Computed values

- KInSTe in Cc: r2SCAN meta-GGA hole effective mass (harmonic mean over directions) 0.716 m_0
- Ca6Bi3IBr2 in C2/m: HSE06 hybrid DFT formation energy per atom -1.38 eV atom⁻¹